Computed values

crystal & symmetry & theory & width of hyperbolic range [eV] & mean interband ε2 from 800 to 2500 nm \\
\hline
Au$_{4}$Hf & I4/m, tetragonal & DFT (r2SCAN) & 0.00 & 26 \\
Rh$_{3}$SrSi$_{2}$ & Imma, orthorhombic & DFT (r2SCAN) & 0.00 & 21 \\
Ni$_{3}$SrGe$_{2}$ & C2/m, monoclinic & DFT (r2SCAN) & 0.00 & 35 \\
AlCuSc & Imma, orthorhombic & DFT (r2SCAN) & 0.00 & 39 \\